| Compound | Symmetry | System | Theory | Result |
|---|---|---|---|---|
| cadmium zinc selenide (CdZn3Se4) | #215 | (001) in-plane biaxial strain of +1.6% | GLLB-SC | hole effective mass mh* harmonically averaged over directions 0.268 mₑ |
| HfSnO4 | Pmmn | at 8 GPa | BLYP | V/N 11.6 Å³/atom |
| potassium magnesium bismuth hydride (KMgBiH6) | #156 | - | WC | calculated band-gap energy 1.99 eV |
| CuTe | - | sheet, +0.5% biaxial strain in its plane | PET-OMAD-S (machine-learned potential) | frequency of the lowest Γ-point optical mode (negative values denote imaginary frequencies) 63.68 1/cm |